First-principles data

Calculations on Hf on Al's site next to S on N's site in wurtzite AlN (P63mc) (charge 0, spin 1, about C3v symmetry, nucleus: Al with 4 N at 1.86 to 1.96 Å, 2.78 Å from the atom with the most spin, mean of 3 alike) with HSE06 (remark: the isotropic part lacks core polarization) yield a ²⁷Al isotropic hyperfine coupling constant of 4.60 MHz and a ²⁷Al anisotropic hyperfine constant b (A∥ = a + 2b) of 0.44 MHz.
Calculations on the Y–Zr complex (YAl–ZrAl) in alpha-aluminum oxide (charge -1, spin 1, about C1 symmetry, nucleus: Al with 6 O at 1.84 to 2.02 Å, 3.55 Å from the atom with the most spin) with r2SCAN on HSE06 geometries (remark: the isotropic part lacks core polarization) yield a ²⁷Al isotropic hyperfine coupling constant of 10.6 MHz and a ²⁷Al anisotropic hyperfine constant b (A∥ = a + 2b) of 0.64 MHz.